DFT results

GaAs (F-43m), ordered alloy with Sb on 1 of 8 As sites, neutral Ga8As7Sb cell of symmetry F-43m, in shear on (111) along [11-2], other stresses relaxed by r²SCAN → relative volume change at 42% shear strain -4.8 %, relative volume change at 45.5% shear strain -5.9 %
NiAl (Pm-3m), in compression along [110], other stresses relaxed by r²SCAN → (V − V_0)/V_0 at 0.8% strain in compression -0.3 %, (V − V_0)/V_0 at 2% strain in compression -0.8 %, (V − V_0)/V_0 at 4% strain in compression -1.3 %, (V − V_0)/V_0 at 6% strain in compression -1.7 %, (V − V_0)/V_0 at 8% strain in compression -1.9 %, (V − V_0)/V_0 at 10% strain in compression -1.9 %
BTO (P4mm, No. 99), tetragonal perovskite structure, in shear on (010) along [001], other stresses relaxed by r²SCAN (remark: in r2SCAN the structure is unstable, or nearly so, even before it's strained) → relative volume change at 12.2% shear strain 4.0 %, relative volume change at 14% shear strain 5.3 %, relative volume change at 14.8% shear strain 5.9 %, relative volume change at 15.8% shear strain 6.9 %, relative volume change at 17.5% shear strain 9.1 %
tantalum metal (Im-3m, No. 229), uniaxial tension along [111] superimposed on a constant hydrostatic pressure of 8 GPa, other stress components relaxed, stress and strain relative to the hydrostatic state by r²SCAN (remark: past the first instability in r2SCAN) → volume change at 37.5% tensile strain 13.8 %, volume change at 40% tensile strain 14.4 %